compound & theory & remark & acceptor level (0/-) above Ev [eV] & acceptor level (0/-) below Ec [eV] & charge-state transition energy E(0/-1) on the absolute vacuum scale [eV] & double acceptor level (-/2-) above Ev [eV] & double acceptor level (-/2-) below Ec [eV] & charge-state transition energy E(-1/-2) on the absolute vacuum scale [eV] \\
\hline
Mo-site Pd in free-standing 2H-MoS2 single layer & rev-vdW-DF2 & such values missed their lab check & 1.21 & 0.52 & -4.95 & 2.29 & -0.56 & -3.87 \\